First-principles data

Compound & Space group & Case & Functional & Remark & Result \\
\hline
a-In-Zn-O (cation ratio In:Zn = 2:1) & - & In atom (bonded to 6 O at 2.10 to 2.30 Å), defect-free, quenched sample 1 & HSE06 on r2SCAN geometries & such values missed their lab check, which had only other elements; a learned potential made the glass & ¹¹⁵In C_Q -192 MHz \\
polar orthorhombic (Pca21) ZrO2 with Ca on 3.12% of the cation sites and compensating vacancies on 1.56% of the O sites & - & (111) film at +2% biaxial strain, one quasi-random Zr31CaO63 cell, single domain, axis 1 the long one and 3 along the polarization as counted from fluorite & r2SCAN+rVV10 & not checked against measurements & effective piezoelectric coefficient d33,f of a clamped film along the film normal 1.02 pm/V \\
clean (2 × 1) Si(001) surface & - & band of the scissor of SiH2 bonded to Ge and Si (mixed with the scissor of SiH2 bonded to Si; one mode per cell) at the reacting site after the step Si2H6(g) → Si2H5* + H* (at the two atoms of one dimer (bare Si and bare Ge)), 2.4 nm² cell & DFT (PBEsol) & not checked against measurements; the product may have lower forms & IIR per cell (E ⊥ surface) 43 km/mol \\
a 4-layer stack of MoS2 in AbA BcB CaC AbA stacking & - & sites lettered from the bottom, anions in capitals, in an applied vertical field D/ε0, positive upward, atoms held fixed & HSE06 on r2SCAN+rVV10 geometries & not checked against measurements & slope of the potential step versus applied field (out-of-plane electronic polarizability per unit area divided by ε_0) 20.30 angstrom \\
reaction 2 RuH2(PF3)4(g) + 3 SiH4(g) → Ru2Si3(s) + 8 PF3(g) + 8 H2(g) & - & - & rev-vdW-DF2 & this method missed its lab check, putting depositions too far uphill & ΔE_elec of reaction 0.65 eV; ΔG at 200 °C with each gas at 1 bar -7.22 eV; ΔG at 300 °C with each gas at 1 bar -8.69 eV; ΔG at 400 °C with each gas at 1 bar -10.17 eV \\
As-doped Ge (Fd-3m, 3.12 at.% substitutional As, 1.4×10²¹ cm⁻³) & - & periodic array of neutral dopants, at the undoped r2SCAN lattice, no spin-orbit coupling, conduction band edge taken at L & r2SCAN meta-GGA & not checked against measurements & root-mean-square matrix element for electron scattering by dopants, multiplied by the cell volume, at wavevector transfer 1.11 Å⁻¹ and 0.03 eV from the band edge 60 eV Å³ \\
H-Ge(100) surface (2×1, 1 H on each dimer atom) & - & etch step (*Ge)2(*GeH)GeH + HF(g) + HF(g) → (*Ge)2(*GeH)GeF + HF(g) + H2(g) (HF replacing H, with a second HF as the proton's relay), 1.28 nm² cell & HSE06-D3(BJ)//r2SCAN+rVV10 & r2SCAN+rVV10 missed its lab check on barriers & Ea (from the adsorbed state) 1.29 eV; transition-state energy relative to the separated reactants 0.78 eV; ΔE‡_rev (adsorbed products → TS) 1.56 eV \\
amorphous InGaZnO4 of low density (4.75 g/cm³) & - & O atom (neighbours In at 2.01 Å (which has 5 O), In at 2.09 Å (6 O), In at 2.11 Å (6 O)), defect-free, quenched sample 6 & r2SCAN meta-GGA & not checked against measurements; a learned potential made the glass & initial-state O 1s core-level binding energy shift relative to the O average in the defect-free film -0.07 eV \\
zinc blende SiGe & #216 & interstitial vanadium atom, an ordered alloy, net spin 3 μB at charge +2 and 4 μB at charge +1 & HSE06 hybrid DFT & such values missed their lab check & Franck–Condon relaxation energy in charge state +2 after a vertical transition from charge state +1 0.01 eV; Huang–Rhys factor for lattice relaxation after the charge-state change +1 → +2, evaluated in charge state +2 0.68; effective phonon frequency ħΩ for charge state +2 in the +2/+1 configuration coordinate diagram 22 meV; Franck–Condon relaxation energy in charge state +1 after a vertical transition from charge state +2 0.01 eV; Huang–Rhys factor for lattice relaxation after the charge-state change +2 → +1, evaluated in charge state +1 0.68; effective phonon frequency ħΩ for charge state +1 in the +2/+1 configuration coordinate diagram 22 meV \\
amorphous-phase Ga2O3 & - & O atom (bonded to 4 Ga; to 3 Ga without the defect; 3.27 Å from the defect) at an O vacancy (charge +2; the missing O was bonded to 3 Ga; nearest metals Ga at 2.0 Å, Ga at 2.1 Å, Ga at 2.7 Å, Ga at 3.0 Å and Ga at 3.0 Å) & HSE06 on r2SCAN geometries & such values missed their lab check; a learned potential made the glass & ¹⁷O quadrupole coupling constant (C_Q) 3.55 MHz \\
polar orthorhombic ZrO2 (space group Pca2₁) & - & (001) film at +1% biaxial strain & r2SCAN+rVV10 & - & effective coordination of Zr atoms 6.7; d_mean(Zr), bond length 2.153 angstrom; effective coordination of O atoms 3.4; d_mean(O), bond length 2.153 angstrom \\
ScSi(010) slab with one B atom substituted at the Si site 0.4 Å below its Sc-terminated surface & - & axes c < a < b & rev-vdW-DF2 & this method missed its lab check on pure metals; run without spin, though it may be magnetic & substitution energy E_sub with BH3 gas minus 3/2 H2 as the B reservoir and solid Si as the Si reservoir -0.16 eV \\
monoclinic HfO2 & P21/c & As on Hf's site, net spin 1 μB at charge 0 and 0 μB at charge -1 & DD-r2SCAN & one charge is never the lowest (negative U); such values missed their lab check & PL band width W(0 K) for electron capture by the 0 state 0.62 eV \\
aniline adsorbed on amorphous Al2O3 with 7.2 OH per nm² & - & coverage 0.90 per nm², intact & RPBE-D3//r2SCAN+rVV10 & not checked against measurements; one small patch, and a learned potential made the glass; the surface is metastable, as it has a lower form & adsorption energy, negative when adsorption is favourable -1.39 eV \\
amorphous Si3N4 film surface with NH2 and NH site densities of 4.3 and 4.3 nm⁻², respectively & - & MoO2Cl2 adsorbed on a full inhibitor layer of benzenethiol (bound by PhSH + NH2* → C6H5S* + NH3; 3.4 per nm²), 1.16 nm² cell & ωB97M-V//r2SCAN+rVV10 & not checked against measurements; one patch of a glass that a learned potential made; the slab has a lower form & energy of molecular adsorption, with negative values meaning bound -0.66 eV \\
unimolecular decomposition of AsHCl2(g) to AsHCl(g) and Cl(g) & - & - & CCSD(T)//ωB97X-D3(BJ) & not checked against measurements & energy required to break the bond at T = 0 K 3.11 eV \\
interstitial oxygen in amorphous indium gallium zinc oxide (In:Ga:Zn = 3:1:1) & - & at a site where it rests at charge 0 as a peroxide ion, with O bonded to Ga at 1.95 Å, Zn at 2.14 Å, In at 2.30 Å, and O bonded to Zn at 2.09 Å, In at 2.26 Å, In at 2.43 Å, Fermi level at the conduction band minimum, against ½O2 & DD-PBE0 & a learned potential made the glass; not checked against measurements, and a related check on crystals missed; a single hole may be bound too weakly; one site in one model; includes a lasting rearrangement of the glass & defect formation energy, q = -1 0.26 eV \\
the gas-phase dissociative electron attachment e⁻ + WFCl3 → WFCl2⁻ + Cl & - & - & r2SCAN-D4//ωB97X-D3(BJ) & not checked against measurements; a ground state's spin is unsure & thermochemical threshold Eth(0 K) 2.54 eV \\
polar orthorhombic (Pca21) ZrO2 with Ce on 6.25% of the cation sites & - & stress-free, one quasi-random Zr30Ce2O64 cell & DFT (PBEsol) & - & a-axis lattice constant 5.274 angstrom; lattice constant b 5.077 angstrom; unit-cell parameter c 5.098 angstrom \\
gas-phase abstraction Ir(MeCp)(chd) + H → Ir(cyclo[C(CH2)CHCHCHCH])(chd) + H2 & - & chd: 1,3-cyclohexadiene & transition-state theory with Eckart tunneling on PBE0-D3(BJ)//ωB97X-D3(BJ) & not checked against measurements & log10 k at 100 °C (high-pressure limit, k in cm³ molecule⁻¹ s⁻¹) -13.1; log10 k at 200 °C (high-pressure limit, k in cm³ molecule⁻¹ s⁻¹) -12.7; log10 k at 300 °C (high-pressure limit, k in cm³ molecule⁻¹ s⁻¹) -12.4; log10 k at 400 °C (high-pressure limit, k in cm³ molecule⁻¹ s⁻¹) -12.1 \\
gas-phase dissociative electron attachment e⁻ + GeMe4 → GeMe3⁻ + CH3 & - & - & B2GP-PLYP-D3(BJ)//ωB97X-D3(BJ) & not checked against measurements & thermochemical threshold Eth(0 K) 2.24 eV \\
Zr-substituted perovskite BaTiO3 (5 Zr on Ti sites per 8 formula units) & - & one quasi-random cell, stress-free, space group Pm & DFT (PBEsol) & not checked against measurements; functionals give different space groups & min. optical phonon freq. at Γ (40 atoms/cell, no NAC) 68 cm⁻¹; highest long-wavelength optical phonon frequency (40-atom cell, no longitudinal-transverse splitting) 817 cm⁻¹ \\
amorphous WO3, OH coverage 4.1 nm⁻² (native WOx model) & - & reaction O-H* + Ru(EtCp)2 → O-Ru(EtCp)* + EtCpH (Ru(EtCp)2 = bis(ethylcyclopentadienyl)ruthenium) at a full inhibitor layer of acetic acid (bound by AcOH + OH* → C2H3O2* + H2O; 3.4 per nm²), less one molecule per cell,, 1.46 nm² cell, gas at 10 Pa & transition-state theory on optB88-vdW//r2SCAN+rVV10 & not checked against measurements; one patch of a glass that a learned potential made; the separated products may be too high; with estimated vibrations & Arrhenius-form activation energy for release of the gaseous product from the surface at 250 °C 0.87 eV; log10 k_des (k_des in s⁻¹) for the gaseous product at 250 °C 11.2 \\
wurtzite ZnO & P63mc & C on O's site, charge -1, Cs symmetry, local vibrational mode: the highest of 3, mainly a stretch of Zn-C & RPBE at r2SCAN's lattice & its lab check passed, but had no case like this & harmonic frequency 648 cm⁻¹ \\